We ran HSEsol+SOC on WRu$_2$Si [P4/mmm, tetragonal] and found that its density of electronic states g(E) within roughly 0.2 eV on either side of the Fermi level is 0.380 states/eV per atom and its mean magnitude of the group velocity on the Fermi surface is 7.043 10⁵ m/s.
We ran PBEsol on Ca$_2$Pt$_4$Al$_3$Si [P-4m2, tetragonal] and found that its density of electronic states g(E) within roughly 0.4 eV on either side of the Fermi level is 0.457 states/eV per atom.
When a 2D sheet of BiSbSeTe$_2$ [Cm, monoclinic] (1 layer) is calculated with rVV10, the energy of cleavage is 0.4 J m-2.
We ran r²SCAN on PtAgCu$_2$Al$_6$ [Cm, monoclinic] and found that its density of electronic states g(E) within roughly 0.4 eV on either side of the Fermi level is 0.248 states/eV per atom.
We ran PBEsol on the (100) surface plane of Hf$_2$PtGa$_2$ [C2/m, monoclinic] (9.0 Å film) and found that its calculated E$_g$ is 0.0 eV.
We ran HSE06 on S substituting for Br (site 2 of 3) in K2TeBr6 [P21/c] (1 in 24) and found that its substitution energy E$_{sub}$ is 2.2 eV.
We ran HSE06+D3(BJ) on ZrP2O6F2 [P-3] and found that its calculated largest energy gap near the Fermi level is 6.025 eV and its calculated energy gap between occupied and unoccupied states is 6.025 eV.
When an Au substitutional in rhombohedral Sb [R-3m, rhombohedral] (6.25% Au) is calculated with AM05, the density of electronic states g(E) within roughly 0.4 eV on either side of the Fermi level is 0.415 states/eV per atom.
We ran LC-ωPBE on substitutional O on the F site (site 3 of 3) in Ge$_2$ZrF$_8$ [C2/m, monoclinic] (1 in 32) and found that its calculated energy gap between occupied and unoccupied states is 8.127 eV, its net spin magnetisation per cell is 1 μ_B and its max. atomic spin moment m$_s$ is 0.216 μ_B.
We ran r²SCAN on Au substituting for Bi (6-fold site) in pilsenite (Bi4Te3) [R-3m] (1 in 16) (remark: doubtful) and found that its unit-cell parameter c is 43.52 Å.
When Sn$_2$Si$_5$C [Pm, monoclinic] is calculated with PET-OMat-S (machine-learned potential), the isotropic shear modulus μ (Hill approximation) is 41.40 GPa, the Hill-averaged Young's modulus is 105.6 GPa, the maximum phonon frequency at Γ (simulation cell) is 636.5 cm^-1, the Hill-averaged Poisson ratio is 0.275, the Vickers hardness (empirical model) is 6.251 GPa and the polycrystalline longitudinal sound velocity is 5.870 km s⁻¹.
When a 2D sheet of Cu$_2$Sb$_2$S$_5$ [C2/m, monoclinic] (2 layers) is calculated with rVV10, the energy of cleavage is 0.4 J m-2.
When the (010) surface plane of Cu$_2$ZnSnSeTe$_3$ [Cm, monoclinic] (12.7 Å film) is calculated with PET-OMAD-S (machine-learned potential), the surface energy γ is 0.5 J m-2.
When DyCuOSe [P4/nmm, tetragonal] is calculated with r²SCAN (remark: not the ground state), the volume per atom is 17 Å^3/atom.
We ran HSE06 on Ba$_2$AuSb [P4/mmm, tetragonal] and found that its density of electronic states g(E) within roughly 0.4 eV on either side of the Fermi level is 0.270 states/eV per atom.
When Mg$_2$Ga$_2$S$_5$ [P-3m1, trigonal] is calculated with HISS, the calculated lowest direct bandgap is 2.960 eV and the reciprocal of the direction-averaged inverse hole effective mass is 0.813 mₑ.